* Mg4Cd2TeSe5 in P1, -2% uniaxial strain along [001]: r2SCAN meta-GGA energy relative to the unstrained cell 1.592 meV/atom, uniaxial stress, positive in tension -0.882 GPa
* trigonal Mo-Zn compound Mo2Zn in P-3m1, no. 164: r2SCAN meta-GGA density 9.431 g/cm³, mean distance to the nearest neighbour 2.656 Å, lattice constant a 4.438 Å, lattice constant c 2.656 Å, mean distance from the Zn site to its 14 nearest neighbours 2.867 Å
* orthorhombic BaSeI in Immm, no. 71: DFT (PBEsol) mean electron effective mass 0.82 electron masses
* tetragonal Rb3O4F in I4/mmm, no. 139: HSEsol density of states within about 0.2 eV of the Fermi level 0.943 states/eV per atom